Simulation summary

DFT-PBEsol gives In2AlPSb2 (Cm) (at 2 gigapascals) (remark: without LO-TO splitting) a highest zone-center phonon of 423 cm-1. DFT-r2SCAN gives hexagonal CoNiP (remark: without LO-TO splitting) a highest zone-center phonon of 434 cm-1. DFT-r2SCAN gives A15 Mo3Ir (at 5 gigapascals) (remark: without LO-TO splitting) a highest zone-center phonon of 283 cm-1. r²SCAN+rVV10 predicts that SnSTe (C2/m) ((100) in-plane biaxial strain of +0.8%) (remark: without LO-TO splitting) has a highest zone-center phonon of 281 cm-1.